Calculated properties

r2SCAN on r2SCAN+rVV10 geometries gives an unsupported (011) nanosheet comprising 8 cationic layers of orthorhombic Pbcn-ZrO2 (top and bottom surfaces each with 3 H2O added per 38 Å², Miller indices of the 5.0 × 5.6 × 5.2 Å cell) (remark: the same calculation in r2SCAN+rVV10 missed its lab check; the Pbcn crystal isn't quite a minimum; rough, as the bare film leaves this phase) an E_ads per H2O on the clean slab (negative if exothermic) of -1.433 eV.